Simulation summary

According to r2SCAN, Cu4Si3 [R-3m, no. 166] has a mass per unit volume of 5.57 g/cm3, a ΔE vs. competing phases of 65 meV/atom, a crystal binding energy relative to isolated atoms of 4.22 eV per atom and a N(EF) of 0.20 per eV per atom. According to r2SCAN, Ba2BiGe2 [Pmc21, no. 26] has an average volume per atom of 37 Å^3/atom. At the r2SCAN level, Sr2TaP2 [Pmmn] shows a formation energy of -1.0 eV per atom. At the r2SCAN level, B2La3N3Ni2 [I4/mmm, no. 139] shows a bulk modulus B0 of 153 GPa. According to r2SCAN, Rh2SbTe6 [P-31m] has an average volume per atom of 27 Å^3/atom. According to r2SCAN+rVV10, HgMg2Te4Zn [I-4, no. 82] has a formation energy of -0.7 eV per atom. According to r2SCAN+U, O3Ti2 [I41/amd, no. 141] (remark: not an altermagnet) has a current spin polarization along the optimal direction of 0.00 %, a largest altermagnetic band splitting of 0.00 eV and an average altermagnetic spin splitting of 0.000 eV. At the r2SCAN+rVV10 level, OsTbTe4Tm4 [Cm, no. 8] shows an average volume per atom of 28 Å^3/atom. According to r2SCAN, Na4NbO5 [C2/c, no. 15] (remark: the magnetic order is undecided) has a net magnetic moment μ of 0.1 μB/atom. At the r2SCAN level, VCoB4 [R3m] shows a calculated band gap of 0.0 eV. According to r2SCAN+rVV10, Zn2Nb2Se5 [P3] has an average volume per atom of 22 Å^3/atom. According to r2SCAN, Al4Pt5Rh2Y [I4/mmm, no. 139] has a net magnetic moment μ of 0.0 μB/atom. At the r2SCAN+U level, the AlFeO6Sc2 (10-11) surface [P-6m2, no. 187] shows a surface energy of 1.5 J/m^2. According to r2SCAN, Zr4V3CrAs4 [P21/m] has a maximum local magnetic moment of 2.92 Bohr magnetons, a magnetisation μ0M of 0.00 T, an abs(P(EF)) of 0.00 % and an E(lowest non-FM order) − E(FM) of -70 meV per magnetic atom. According to r2SCAN+rVV10, Se6SiZr2 [P21/m, no. 11] has a mass per unit volume of 4.91 g/cm3, a ΔE vs. competing phases of 81 meV/atom and a crystal binding energy relative to isolated atoms of 4.80 eV per atom. At the r2SCAN+rVV10 level, the CdNa4O3 (10-1) surface [Cc, no. 9] shows a surface energy of 0.7 J/m^2.